Calculated properties

Crystal, Space group, Case, Functional, Remark, Result
diamond cubic elemental silicon, -, "Ge_Si-Hᵢ pair, charge -1, C3v symmetry, local vibrational mode: the highest of 2, mainly a stretch of Si-H", DFT-r2SCAN, "rough, as the stretch pulls hard on its neighbours", mode frequency (harmonic) 1299 1/cm; harmonic frequency calculated in the 64-atom host supercell with one k-point 1336 1/cm; ω_harm (defect H → D) 929 1/cm
reaction Ru(Me-amd)2* + H* → Ru(Me-amd)* + HMe-amd* on Ru(10-11), -, "HMe-amd: N,N'-dimethylacetamidine, Me-amd: N,N'-dimethylacetamidinate", harmonic transition-state theory on rev-vdW-DF2, "this method missed its lab check on barriers; the saddle is only one stage's, and another may be higher; DFT didn't follow the whole path", "log10 of the site-normalized forward rate constant in s⁻¹ at unit coverages, 200 °C -11.6; log10 of the site-normalized forward rate constant in s⁻¹ at unit coverages, 300 °C -7.0; log10 of the site-normalized forward rate constant in s⁻¹ at unit coverages, 400 °C -3.8; log10 of the reverse reaction rate per site in s⁻¹ at unit coverages and 300 °C -2.3"
(110) facet of ZnF₂, -, "reaction Zn* + F* + Al(CH3)3(g) → Zn(CH3)* + AlF(CH3)2(g) at a top Zn atom (originally bonded to 5 F), surface area of 1.65 nm² per cell", RPBE//r²SCAN+rVV10, not checked against measurements, ligand-uptake reaction energy -0.65 eV
reaction SiH2N(CH3)2* → SiHN(CH3)2* + H* on Si-terminated ZrSi2(021) (axes c < a < b), -, -, RPBE//rev-vdW-DF2, not checked against measurements, "reaction energy relative to isolated adsorbed species, without coadsorbate interactions -0.35 eV"
zincblende GeSi, F4̄3m, "V_Si-Hᵢ pair, an ordered alloy, charge -2, spin 1/2, about Cs symmetry, nucleus: Si with 4 Ge at 2.40 to 2.43 Å, 4.47 Å from the atom with the most spin, mean of 2 alike", DFT-HSE06, "rough, as it's sensitive to the k-mesh; the isotropic part lacks core polarization", ²⁹Si HFC A_xx (principal value of smallest magnitude) -6.89 MHz; ²⁹Si principal hyperfine coupling constant (intermediate in magnitude) -6.96 MHz; ²⁹Si principal hyperfine coupling constant of largest magnitude -11.6 MHz
NH₂ on the (321) surface of molybdenum precovered with 7.2 fluorine atoms per nm², -, in-plane cell area 1.11 nm², r²SCAN+rVV10//rev-vdW-DF2, the same calculation in rev-vdW-DF2 missed its lab check on clean surfaces, formation energy ΔE_f with respect to gaseous NH₃ and H₂ -1.32 eV; adsorption energy difference from the bare surface (positive if weaker) 0.54 eV
low-density a-InGaZnO₄ (ρ = 5.53 g/cm³), -, "Ga atom (bonded to 4 O; 3.72 Å from the defect) at interstitial H (charge +1; as a hydroxyl; nearest metals Zn at 2.5 Å, Zn at 2.5 Å, In at 2.8 Å, Zn at 3.4 Å and In at 3.5 Å)", HSE06 on r²SCAN geometries, such values missed their lab check; a learned potential made the glass, C_Q(⁷¹Ga) 20.6 MHz
gas-phase reaction Al(CH3CH(CH2)CH3)I2 → Al(CH3)I2 + CH3CHCH2, -, -, r²SCAN-D4//PBE0-D3(BJ), not checked against measurements, reaction enthalpy Δ_rH at T = 298 K 80.8 kJ/mol
gaseous AlF3(AsH3), -, -, PBE0-D3(BJ), -, "μ 5.33 D; HOMO energy, E_HOMO -9.74 eV; calculated E_LUMO − E_HOMO 8.63 eV; ZPE 84.8 kJ/mol; S°(298 K) 370 J/(mol K); ω of the strongest IR band (harmonic) 894 1/cm"
the gas-phase ligand exchange RhH(CO)4 + Al(CH3)3 → Rh(CH3)(CO)4 + AlH(CH3)2, -, -, CCSD(T)//ωB97X-D3(BJ), not checked against measurements, enthalpy change of the reaction at 298 K 69.7 kJ/mol
"three-coordinated Ge defect (2 × Ge, 1 × O neighbors) near the interface of Ge(001) with GeO₂", -, "0.9 Å into the Ge from interface 1, total charge 0, reaction: Ge-H + H2O → Ge-OH + H2", r²SCAN+rVV10, one path at one site in one model; an end point may not be fully relaxed; the products have a lower arrangement; not checked against measurements, final-state energy minus the summed energies of the separate neutral passivated site and gas-phase H₂O molecule 0.41 eV
bare Cu(111), -, "H2 adsorbed on a full inhibitor layer of methanesulfonic acid (bound by MeSO3H → CH3SO3* + ½ H2; 5.4 per nm²), 1.48 nm² cell", optB88-vdW//r²SCAN+rVV10, r2SCAN+rVV10 missed its lab check on layers' densities and losses, non-dissociative adsorption energy (negative if bound) 0.14 eV